| formula | space group | case | functional | remark | K0 [GPa] |
|---|---|---|---|---|---|
| trigonal La2Au6Tl | P-3m1, no. 164 | on the lattice of La2Au6Al | HSE06 | - | 116 |
| monoclinic ordered Sn0.5Ge0.5SSe | Cm, no. 8 | - | PET-MAD-S 1.6+D3(BJ) (machine-learned potential) | - | 39 |
| monoclinic C34H24O2 | C2/c, no. 15 | - | r2SCAN+D3(BJ) | - | 11 |
| tetragonal RuCo2AlC | P4/mmm, no. 123 | - | MACE-MPA-0 (machine-learned potential) | - | 218 |
| Hg2Pt2Ga | Immm | - | PET-MAD-S 1.6 (machine-learned potential) | - | 110 |
| tetragonal La2NAs | P4/mmm, no. 123 | - | PBEsol | - | 88 |
| orthorhombic Pb3CaO4 | Cmmm, no. 65 | - | PBEsol | - | 103 |
| orthorhombic TaRuCuPt | Pmmm, no. 47 | - | SevenNet-0 (machine-learned potential) | doubtful: it relaxed to a cell whose proportions differ from the given one's by over 8% | 242 |
| HgGeTe | P3m1 | - | LDA | - | 40 |
| rhombohedral Rb4CdAs2 | R-3m, no. 166 | - | PBEsol | - | 14 |
| orthorhombic PdAu5Cu4 | Cmmm, no. 65 | - | r²SCAN | - | 159 |
| SrAg2 | P6/mmm | - | PET-OMat-S (machine-learned potential) | - | 36 |
| hexagonal ordered Cs2Rb0.5K0.5P | P-6m2, no. 187 | - | PET-MAD-S 1.6 (machine-learned potential) | - | 13 |
| rhombohedral RbOsF6 | R-3m, no. 166 | - | PBEsol | - | 17 |
| tetragonal ordered Lu4FeIn0.5Ga2.5 | I4/mmm, no. 139 | - | PET-OMat-S (machine-learned potential) | - | 72 |
| trigonal ordered In1.5Al0.5NAs | P3m1, no. 156 | - | PET-MAD-S 1.6 (machine-learned potential) | doubtful: the cell is unstable against strain in DFT | 84 |